Compound  System  Method  Product-state bond length of the newly formed Ge–Si bond [angstrom]  Product-state bond length of the newly formed H–Si bond [angstrom]
otherwise H-covered Si(001)-2×1  reaction Ge2H6(g) → Ge2H5* + H* (dissociative adsorption) at neighbouring atoms of two dimers in one row (bare Si and bare Si), 2.36 nm² cell  r2SCAN+rVV10  2.38  1.49